DFT results

crystal; space group; system; method; remark; result
α-Ga2O3; -; K interstitial defect (K_i); DD-RSH-CAM; -; nearest-neighbour K–O distance, charge state +1 2.24 Å
orthorhombic ZrO2; Pca21, orthorhombic; Zr-site K (K_Zr); r²SCAN; this charge state isn't settled; "nearest-neighbour K–O distance, charge state -2 2.30 Å; off-center displacement of K (charge state -2) 0.16 Å"
HfO2; Pca21; interstitial K; r²SCAN; "the guest may have taken a host atom's site; this charge state isn't settled"; nearest-neighbour K–O distance, charge state -3 2.31 Å